LAK on r2SCAN geometries predicts that an In atom (bonded to 6 O; 2.98 Å from the defect) at interstitial H (charge -1; as H on metal; nearest metals Zn at 1.8 Å, In at 2.0 Å, Zn at 2.8 Å, Zn at 3.0 Å and In at 3.0 Å) in amorphous oxide of In and Zn in the atomic ratio 1:2 (remark: such values missed their lab check, which had only other elements; a learned potential made the glass; usually not the lowest form at this charge) has a quadrupole coupling C_Q of ¹¹⁵In of -102 MHz. HSE06 on r2SCAN geometries predicts that an In atom (bonded to 5 O; to 6 O without the defect; 3.96 Å from the defect) at interstitial H (charge -1; as a hydroxyl; nearest metals Ga at 2.6 Å, Ga at 2.7 Å, In at 2.7 Å, In at 2.8 Å and In at 3.2 Å) in amorphous In-Ga-Zn oxide (In:Ga:Zn = 3:1:1) (remark: such values missed their lab check, which had only other elements; a learned potential made the glass; metals trap two of the electrons, and in HSE06 such forms are almost never as stable as charge +1) has a quadrupole coupling C_Q of ¹¹⁵In of -357 MHz.